a-SiO$_2$ terminated by OH at an areal density of 4.1 nm⁻², band of the bend of OH bonded to Hf and Si (the higher in wavenumber of 2 such; one mode per cell) at the reacting site before the step (O)2HfCl2* + H2O → (O)2HfCl(OH)* + HCl (earlier: HfCl4 binds at O-H and loses Cl as HCl, then the grafted group loses Cl as HCl to another O-H), in-plane cell area of 1.5 nm² / GGA-PBEsol (remark: such values missed their lab check in r2SCAN+rVV10; one small patch, and a learned potential made the glass) / harmonic frequency ω 970 1/cm